DFT results

Bi2PbO4 (space group Cmcm) | HSE06 hybrid DFT | calculated least direct gap 2.50 eV